Simulation summary

NH2- and NH-containing a-Si3N4 in a rearranged atomic configuration, recoil ejection of NH from the surface, one run with NH recoiling as a unit at an initial 10.53 eV along the outward normal, bound to the surface by 2 N–Si bonds, its N starting 2.12 Å below the uppermost atom, 1.16 nm² supercell at 0 K by r2SCAN molecular dynamics (remark: a learned potential made the glass) -> Δz of NH at 57.8 fs 3.50 Å, Δz of NH at 72.8 fs 4.03 Å, Δz of NH at 87.8 fs 4.53 Å